Simulation summary

At the PBEsol on rescaled r2SCAN geometries level, (111) cleavage with Zr replacing Co atoms at the fracture plane in cobalt disilicide (No. 225) (fluorite-type structure, 2.05 Zr per nm² (1 per 4 primitive surface cells), charge-neutral cell, cleaved between atomic planes 1.53 Å apart, Si-terminated on both sides) (remark: not checked against measurements) shows a W_sep(with Zr) − W_sep(pure) per Zr atom for rigid cleavage of -0.79 eV, a critical stress σ_c for rigid cleavage, estimated at the r²SCAN peak-stress opening of 27.4 GPa and a relative change in cohesive strength vs. the pure crystal (estimated at the r2SCAN peak-stress separation) of -6.1 %.